Simulation summary

At the r2SCAN+rVV10 level, a surface O atom (bonded to Si, and to Sb of the adsorbate; 0.4 Å below the adsorbate-free surface's top heavy atom) beside the adsorbed product of the step O-H* + SbCl3 → O-SbCl2* + HCl on α-cristobalite SiO2(101) with 4.9 single silanols per nm² (coverage 0.61 per nm²) (remark: the product may have lower forms) shows a bond length O-Si of 1.60 Å and a bond length O-Sb (to the adsorbate) of 1.93 Å.